Simulation summary

| Compound | Space group | Case | Theory | Remark | Result |
|---|---|---|---|---|---|
| monoclinic ZrO2(-111) hydroxylated to 4.5 bridged OH groups/nm² | - | N atom (bonded to C and N, and to Zr of the surface) of intact adsorbed 1,2,4-triazole, adsorbed at a surface density of 0.75 × 10¹⁴ per cm² | HSE06 ΔSCF on r2SCAN+rVV10 geometries | not checked against measurements | core-level N 1s binding-energy shift (relative to N bonded to C and N in gaseous triazole) -0.69 eV |
| NH-terminated TiN(111) (1 ML of NH on the sites of the next N layer) | - | N atom (bonded to 2 H, and to Ti of the surface) of intact adsorbed NH2, adsorbed at a surface density of 1.08 × 10¹⁴ per cm² | RPBE ΔSCF on r2SCAN+rVV10 geometries | not checked against measurements; an idealized termination; at best metastable, as a reacted form is lower; a bond of the surface opens; the hole is probably overscreened in this small cell | core-level N 1s binding-energy shift (relative to N bonded to 3 H in gaseous NH3, after adding the adsorbate-free surface's work function) -4.51 eV |
| amorphous SiO2 with 4.1 F per nm² | - | N atom (bonded to 3 H, and to Si of the surface; donating an H bond to F) of intact adsorbed NH3, coverage 0.69 per nm² | HSE06 ΔSCF on r2SCAN+rVV10 geometries | not checked against measurements; one small patch, and a learned potential made the glass; the surface is metastable, as it has a lower form | core-level N 1s binding-energy shift (relative to N bonded to 3 H in gaseous NH3) 1.90 eV |
| β-Ga2O3 | C2/m | S_O–N_O complex, charge -1, on the O site with 4 Ga at 1.87 to 2.07 Å and the O site with 3 Ga at 1.84 to 1.94 Å, atom: N with 4 Ga at 1.85 to 1.99 Å, part of the defect | PBEsol ΔSCF on r2SCAN geometries | such values missed their lab check | core-level N 1s binding-energy shift (relative to N on O's site at charge -1) 0.03 eV |
| (110) surface of molybdenum with a 2×1 superstructure of oxygen in threefold hollows at half-monolayer coverage | - | N atom (in C8H21N2Si; bonded to H, C and Si) of reacted SiH2(NHtBu)2 (split into C8H21N2Si (on O) and H (on Mo)), adsorbed at a surface density of 0.55 × 10¹⁴ per cm² | PBEsol ΔSCF on r2SCAN+rVV10 geometries | not checked against measurements; other products may be lower | core-level N 1s binding-energy shift (relative to N bonded to H, C and Si in gaseous SiH2(NHtBu)2, after adding the adsorbate-free surface's work function) 0.06 eV |
| hydroxylated wurtzite ZnO(10-10), with 3.0 terminal OH, 3.0 bridging OH and 3.0 H2O per nm² | - | N atom (in C4H12NSi; bonded to 2 C and Si) of the adsorbed product of the step O-H* + SiH2(NEt2)2 → O-SiH2(NEt2)* + HNEt2, coverage 0.75 per nm² | PBEsol ΔSCF on r2SCAN+rVV10 geometries | not checked against measurements; the product may have lower forms | core-level N 1s binding-energy shift (relative to N bonded to 2 C and Si in gaseous SiH2(NEt2)2) -0.88 eV |
| amorphous layers of HfO2 and SiO2 between TiN(001) contacts with 1.7 × 10¹⁴ cm⁻² of additional oxygen | - | N atom (bonded to 6 Ti at 2.09 to 2.13 Å; 3.5 Å from the defect's centre; 2.1 Å into the electrode from the electrode's outer plane against the amorphous HfO2) at interstitial H (3.2 Å into the electrode from the electrode's outer plane against the amorphous HfO2) in a stack | r2SCAN ΔSCF | atoms' shifts narrowly missed their lab check; one small model of the interface; the stack has a lower, rebuilt form | core-level N 1s binding-energy shift (relative to the same atom without the defect) -0.07 eV |
| bare W(110) | - | N atom (in NH2; bonded to 2 H, and to 2 W of the surface; one of 2 alike) of the adsorbed product of the step N2H4 → NH2* + NH2* (N2H4 dissociates at its N-N bond), coverage 0.88 per nm² | PBEsol ΔSCF on r2SCAN+rVV10 geometries | not checked against measurements; the product may have lower forms | core-level N 1s binding-energy shift (relative to N bonded to 2 H and N in gaseous N2H4, after adding the adsorbate-free surface's work function) -2.70 eV |
| bare CoSi2(111), ending in a Si-Co-Si trilayer | - | N atom (bonded to 2 C and Hf, and to Si of the surface; one of 3 alike) of intact adsorbed HfCp(NMe2)3, coverage 0.91 per nm² | RPBE ΔSCF on r2SCAN+rVV10 geometries | not checked against measurements; partly dissociated, with a bond stretched by over 18% | core-level N 1s binding-energy shift (relative to N bonded to 2 C and Hf in gaseous HfCp(NMe2)3, a mean over 3 such atoms, after adding the adsorbate-free surface's work function) 1.20 eV |
| TiSi2(001) (Strukturbericht C54, clean surface) | - | N atom (bonded to H, and to 2 Si and 2 Ti of the surface) of intact adsorbed NH, adsorbed at a surface density of 0.64 × 10¹⁴ per cm² | PBEsol ΔSCF on r2SCAN+rVV10 geometries | not checked against measurements; the thin slab distorts; the surface is metastable, as it has a lower form | core-level N 1s binding-energy shift (relative to N bonded to 3 H in gaseous NH3, after adding the adsorbate-free surface's work function) -2.90 eV |
| β-Si3N4 | P63/m | Ti_Si–B_Si complex, charge -1, atom: N with 1 B at 1.56 Å, 1 Si at 1.70 Å and 1 Ti at 1.85 Å, 1.6 Å from the defect | PBEsol ΔSCF on r2SCAN geometries | such values missed their lab check | core-level N 1s binding-energy shift (relative to the same site in the perfect crystal) -1.43 eV; core-level N 1s binding-energy shift (relative to the mean over N's sites in the perfect crystal) -1.71 eV |
| bare cubic TaN(100), distorted | - | N atom (in C2H6N; bonded to 2 C, and to Ta of the surface) of reacted Sn(NMe2)4 (split into C6H18N3Sn (on Ta) and C2H6N (on Ta)), coverage 0.65 per nm² | r2SCAN ΔSCF on r2SCAN+rVV10 geometries | not checked against measurements; the thin slab distorts; the surface is metastable, as it has a lower form; the slab is probably too thin, so it may be 0.4 eV off; other products may be lower | core-level N 1s binding-energy shift (relative to N bonded to 2 C and Sn in gaseous Sn(NMe2)4, after adding the adsorbate-free surface's work function) -1.83 eV; initial-state part of the N 1s shift (relative to N bonded to 2 C and Sn in gaseous Sn(NMe2)4, after adding the adsorbate-free surface's work function) 0.30 eV; final-state (screening) part of the N 1s shift (relative to N bonded to 2 C and Sn in gaseous Sn(NMe2)4, after adding the adsorbate-free surface's work function) -2.13 eV |